Simulation summary

With r2SCAN, we obtain for Fe6Pd12Cu (R-3) a Fe 3d contribution to N(EF) in states per eV per Fe atom of 0.92, a Pd 4d contribution to N(EF) in states per eV per Pd atom of 0.28 and a Cu 3d contribution to N(EF) in states per eV per Cu atom of 0.19. With r2SCAN, we obtain for Fe5Co3 (P2/m) a Fe 3d contribution to N(EF) in states per eV per Fe atom of 0.31 and a Co 3d contribution to N(EF) in states per eV per Co atom of 0.22. With r2SCAN, we obtain for La2Ag3Ga4Al (P-4m2) a La 5d contribution to N(EF) in states per eV per La atom of 0.75, a La 4f contribution to N(EF) in states per eV per La atom of 0.089, an Ag 4d contribution to N(EF) in states per eV per Ag atom of 0.077, a Ga 4s contribution to N(EF) in states per eV per Ga atom of 0.034, a Ga 4p contribution to N(EF) in states per eV per Ga atom of 0.37 and an Al 3p contribution to N(EF) in states per eV per Al atom of 0.15. Calculations on VCo2Cu (Fm-3m) with r2SCAN yield a V 3d contribution to N(EF) in states per eV per V atom of 0.56, a Co 3d contribution to N(EF) in states per eV per Co atom of 0.57 and a Cu 3d contribution to N(EF) in states per eV per Cu atom of 0.23. Calculations on VRh4Zn2In (P4/mmm) with r2SCAN yield a V 3d contribution to N(EF) in states per eV per V atom of 0.84, a Rh 4d contribution to N(EF) in states per eV per Rh atom of 0.34, a Zn 3d contribution to N(EF) in states per eV per Zn atom of 0.006, an In 5s contribution to N(EF) in states per eV per In atom of 0.011 and an In 5p contribution to N(EF) in states per eV per In atom of 0.10. Calculations on YZr6Sn4 (R-3m) with r2SCAN yield an Y 4d contribution to N(EF) in states per eV per Y atom of 0.85, a Zr 4d contribution to N(EF) in states per eV per Zr atom of 1.15, a Sn 5s contribution to N(EF) in states per eV per Sn atom of 0.013 and a Sn 5p contribution to N(EF) in states per eV per Sn atom of 0.21. Calculations on Sr2NiRh (R3m) with r2SCAN+rVV10 yield a Sr 4d contribution to N(EF) in states per eV per Sr atom of 0.45, a Ni 3d contribution to N(EF) in states per eV per Ni atom of 1.69 and a Rh 4d contribution to N(EF) in states per eV per Rh atom of 1.38. Calculations on Ba2Ir2Sn2B (C2/m) with r2SCAN yield a Ba 5d contribution to N(EF) in states per eV per Ba atom of 0.34, an Ir 5d contribution to N(EF) in states per eV per Ir atom of 0.35, a Sn 5s contribution to N(EF) in states per eV per Sn atom of 0.020, a Sn 5p contribution to N(EF) in states per eV per Sn atom of 0.38 and a B 2p contribution to N(EF) in states per eV per B atom of 0.13. With r2SCAN+rVV10, we obtain for Ag2MnInSe4 (I-4) an Ag 4d contribution to N(EF) in states per eV per Ag atom of 0.25, a Mn 3d contribution to N(EF) in states per eV per Mn atom of 0.37, an In 5s contribution to N(EF) in states per eV per In atom of 0.008, an In 5p contribution to N(EF) in states per eV per In atom of 0.034 and a Se 4p contribution to N(EF) in states per eV per Se atom of 0.54. Calculations on LaPd2Zn (R-3m) with r2SCAN yield a La 5d contribution to N(EF) in states per eV per La atom of 0.71, a La 4f contribution to N(EF) in states per eV per La atom of 0.072, a Pd 4d contribution to N(EF) in states per eV per Pd atom of 0.15 and a Zn 3d contribution to N(EF) in states per eV per Zn atom of 0.012. With r2SCAN, we obtain for Sr2PtAl (Amm2) a Sr 4d contribution to N(EF) in states per eV per Sr atom of 0.53, a Pt 5d contribution to N(EF) in states per eV per Pt atom of 0.22 and an Al 3p contribution to N(EF) in states per eV per Al atom of 0.73. With r2SCAN, we obtain for V4WAl (Cmmm) a V 3d contribution to N(EF) in states per eV per V atom of 1.06, a W 5d contribution to N(EF) in states per eV per W atom of 0.36 and an Al 3p contribution to N(EF) in states per eV per Al atom of 0.19. With r2SCAN, we obtain for Pd6SbAs2 (C2/m) a Pd 4d contribution to N(EF) in states per eV per Pd atom of 0.31, a Sb 5s contribution to N(EF) in states per eV per Sb atom of 0.054, a Sb 5p contribution to N(EF) in states per eV per Sb atom of 0.47, an As 4s contribution to N(EF) in states per eV per As atom of 0.069 and an As 4p contribution to N(EF) in states per eV per As atom of 0.47. With r2SCAN, we obtain for La2Ir4GaSb3 (P-4m2) a La 5d contribution to N(EF) in states per eV per La atom of 0.71, a La 4f contribution to N(EF) in states per eV per La atom of 0.096, an Ir 5d contribution to N(EF) in states per eV per Ir atom of 0.50, a Ga 4s contribution to N(EF) in states per eV per Ga atom of 0.052, a Ga 4p contribution to N(EF) in states per eV per Ga atom of 0.52 and a Sb 5s contribution to N(EF) in states per eV per Sb atom of 0.022. With r2SCAN, we obtain for LaAgInGa2 (I-4m2) a La 5d contribution to N(EF) in states per eV per La atom of 0.48, a La 4f contribution to N(EF) in states per eV per La atom of 0.065, an Ag 4d contribution to N(EF) in states per eV per Ag atom of 0.045, an In 5s contribution to N(EF) in states per eV per In atom of 0.012, an In 5p contribution to N(EF) in states per eV per In atom of 0.14 and a Ga 4s contribution to N(EF) in states per eV per Ga atom of 0.017. With r2SCAN, we obtain for AuZnGa2 (P21/m) an Au 5d contribution to N(EF) in states per eV per Au atom of 0.062, a Zn 3d contribution to N(EF) in states per eV per Zn atom of 0.007, a Ga 4s contribution to N(EF) in states per eV per Ga atom of 0.059 and a Ga 4p contribution to N(EF) in states per eV per Ga atom of 0.28. With r2SCAN, we obtain for Ca2PdAuN (P4/mmm) a Ca 3d contribution to N(EF) in states per eV per Ca atom of 0.26, a Pd 4d contribution to N(EF) in states per eV per Pd atom of 0.32, an Au 5d contribution to N(EF) in states per eV per Au atom of 0.015 and a N 2p contribution to N(EF) in states per eV per N atom of 0.39. Calculations on Y3Ga2Sn2 (Immm) with r2SCAN yield an Y 4d contribution to N(EF) in states per eV per Y atom of 0.98, a Ga 4s contribution to N(EF) in states per eV per Ga atom of 0.026, a Ga 4p contribution to N(EF) in states per eV per Ga atom of 0.23, a Sn 5s contribution to N(EF) in states per eV per Sn atom of 0.011 and a Sn 5p contribution to N(EF) in states per eV per Sn atom of 0.16. With r2SCAN, we obtain for Ti3Al2 (R-3m) a Ti 3d contribution to N(EF) in states per eV per Ti atom of 0.72 and an Al 3p contribution to N(EF) in states per eV per Al atom of 0.13. Calculations on Mg2PdZn2 (C2/c) with r2SCAN yield a Pd 4d contribution to N(EF) in states per eV per Pd atom of 0.12 and a Zn 3d contribution to N(EF) in states per eV per Zn atom of 0.006. With r2SCAN, we obtain for CaPt2Sn (P63/mmc) a Ca 3d contribution to N(EF) in states per eV per Ca atom of 0.32, a Pt 5d contribution to N(EF) in states per eV per Pt atom of 0.30, a Sn 5s contribution to N(EF) in states per eV per Sn atom of 0.053 and a Sn 5p contribution to N(EF) in states per eV per Sn atom of 0.74. With r2SCAN, we obtain for ScTi4N5 (Immm) a Sc 3d contribution to N(EF) in states per eV per Sc atom of 0.24, a Ti 3d contribution to N(EF) in states per eV per Ti atom of 0.72 and a N 2p contribution to N(EF) in states per eV per N atom of 0.095. With r2SCAN+rVV10, we obtain for Y4Sb2PS (P2/m) an Y 4d contribution to N(EF) in states per eV per Y atom of 0.37, a Sb 5s contribution to N(EF) in states per eV per Sb atom of 0.002, a Sb 5p contribution to N(EF) in states per eV per Sb atom of 0.097, a P 3p contribution to N(EF) in states per eV per P atom of 0.059 and a S 3p contribution to N(EF) in states per eV per S atom of 0.043. With r2SCAN, we obtain for Sr2PtGa3Al4 (P-4m2) a Sr 4d contribution to N(EF) in states per eV per Sr atom of 0.32, a Pt 5d contribution to N(EF) in states per eV per Pt atom of 0.22, a Ga 4s contribution to N(EF) in states per eV per Ga atom of 0.027, a Ga 4p contribution to N(EF) in states per eV per Ga atom of 0.25 and an Al 3p contribution to N(EF) in states per eV per Al atom of 0.21. Calculations on Y2NiIn2Sn4 (Cmmm) with r2SCAN yield an Y 4d contribution to N(EF) in states per eV per Y atom of 0.61, a Ni 3d contribution to N(EF) in states per eV per Ni atom of 0.37, an In 5s contribution to N(EF) in states per eV per In atom of 0.051, an In 5p contribution to N(EF) in states per eV per In atom of 0.35, a Sn 5s contribution to N(EF) in states per eV per Sn atom of 0.026 and a Sn 5p contribution to N(EF) in states per eV per Sn atom of 0.28. Calculations on BaAuVTe3 (P21/m) with r2SCAN+rVV10 yield a Ba 5d contribution to N(EF) in states per eV per Ba atom of 0.059, an Au 5d contribution to N(EF) in states per eV per Au atom of 0.12, a V 3d contribution to N(EF) in states per eV per V atom of 1.24, a Te 5s contribution to N(EF) in states per eV per Te atom of 0.006 and a Te 5p contribution to N(EF) in states per eV per Te atom of 0.21. Calculations on SrScMg4 (F-43m) with r2SCAN yield a Sr 4d contribution to N(EF) in states per eV per Sr atom of 0.80 and a Sc 3d contribution to N(EF) in states per eV per Sc atom of 1.79. With r2SCAN, we obtain for MnRhAu2 (P4/mmm) a Mn 3d contribution to N(EF) in states per eV per Mn atom of 0.17, a Rh 4d contribution to N(EF) in states per eV per Rh atom of 1.20 and an Au 5d contribution to N(EF) in states per eV per Au atom of 0.16. With r2SCAN, we obtain for ZnAl3 (Cmmm) a Zn 3d contribution to N(EF) in states per eV per Zn atom of 0.015 and an Al 3p contribution to N(EF) in states per eV per Al atom of 0.23. Calculations on YZrTe4 (P2/m) with r2SCAN+rVV10 yield an Y 4d contribution to N(EF) in states per eV per Y atom of 0.16, a Zr 4d contribution to N(EF) in states per eV per Zr atom of 0.18, a Te 5s contribution to N(EF) in states per eV per Te atom of 0.006 and a Te 5p contribution to N(EF) in states per eV per Te atom of 0.51. Calculations on Sn6As2Te3S (C2/m) with r2SCAN+rVV10 yield a Sn 5s contribution to N(EF) in states per eV per Sn atom of 0.18, a Sn 5p contribution to N(EF) in states per eV per Sn atom of 0.19, an As 4s contribution to N(EF) in states per eV per As atom of 0.028, an As 4p contribution to N(EF) in states per eV per As atom of 0.55, a Te 5s contribution to N(EF) in states per eV per Te atom of 0.020 and a Te 5p contribution to N(EF) in states per eV per Te atom of 0.40. Calculations on LaCo3Si7 (R-3c) with r2SCAN yield a La 5d contribution to N(EF) in states per eV per La atom of 0.083, a La 4f contribution to N(EF) in states per eV per La atom of 0.037, a Co 3d contribution to N(EF) in states per eV per Co atom of 0.28 and a Si 3p contribution to N(EF) in states per eV per Si atom of 0.090.